DFT results

[N12] La4Cu3Bi8 (P-4m2, No. 115), neutral copper vacancy (VCu) (site 1 of 3), supercell of 30 atoms: density of states within about 0.4 eV of the Fermi energy = 0.509 states/eV per atom
[AM05] CaV2O6 (C2/m, No. 12), carbon at the oxygen position (C_O) (site 3 of 3), on 1 of 18 sublattice sites (remark: doubtful: differences from other cells or methods may come from unequal k-meshes, smearings or other settings): maximum local spin moment = 0.756 μB
[DSH] InCuHfSe3 (Cmcm, No. 63), lead at the indium position (PbIn), on 1 of 6 sublattice sites: calculated E_gap (HOMO-LUMO) = 0.000 eV, maximum local spin moment = 0.097 μB
[r2SCAN] TiTa2NbC4 (I-4m2, No. 119), (100)-oriented surface, 11.0 Å thick film: surface energy = 1.75 J/m²
[r2SCAN] PtPd2Ag3 (P-3m1, No. 164), neutral silver vacancy (VAg), supercell of 36 atoms: avg. 1NN radial relaxation around the defect (+ outward, − inward) = -0.044 angstrom, largest host-atom relaxation distance = 0.102 angstrom
[r2SCAN+rVV10] CoPdSb2 (P-3m1): density of states within about 0.2 eV of the Fermi energy = 0.557 states/eV per atom, mean magnitude of the group velocity on the Fermi surface = 5.447 10⁵ m/s
[HSE06] Fe3Al2B2 (Cmmm, No. 65), (100)-oriented surface, 4.3 Å thick film: density of states within about 0.2 eV of the Fermi energy = 0.227 states/eV per atom, near-EF spin polarization = -7.12 %, maximum local spin moment = 2.934 μB
[PBEsol] Tl2InN3O6 (C2): transverse elastic wave velocity in the polycrystal = 1.234 km/s, Debye temperature from elastic constants = 164.9 K